The (110) surface of MnRuCoSi (F-43m) (8.1 Å film) was studied in DFT-r2SCAN, where its calculated Eg equals 0.00 eV.

Within DD-PBE0, the neutral point defect V_N in Li4ZnN2 (R-3m, No. 166) (supercell size: 28 atoms) is found to have a calculated energy separation between the highest filled and lowest empty states of 0.000 eV.

A (11-20)-oriented surface of SrSnS3 (R-3, No. 148) (slab thickness = 10.2 Å) was studied in DFT-r2SCAN, where its mean nearest-neighbor separation equals 2.593 angstrom, its distance between the top and bottom atomic planes of the slab equals 9.537 angstrom and its shortest nearest-neighbor distance equals 2.420 angstrom.

Within PBEsol+D3(BJ)-ATM, the point defect Ga_Au in Au2Cu (I4/mmm, No. 139) (1 of 18 replaced) is found to have an electronic DOS in a window of about ±0.4 eV centered on the Fermi energy of 0.293 states/eV per atom.

Cu2CrS4 (P-42m, No. 111) was studied in DFT (LDA), where its cell volume per atom equals 18.5 Å³ per atom.

The point defect Cu_Cr in BaCrS2 (P4/nmm, No. 129) (1 of 8 replaced) was studied in vdW-DF-C09, where its calculated energy separation between the highest filled and lowest empty states equals 0.000 eV.

Within r²SCAN+SOC, a (100)-oriented surface of SrSnS2F (P4/nmm, No. 129) (slab thickness = 5.8 Å) is found to have a surface formation energy of 0.61 J m-2.

Within PET-OMat-S (machine-learned potential), the (001) surface of FeCo4Ni4 (I4/mmm) (6.9 Å film) is found to have a surface formation energy of 2.50 J m-2.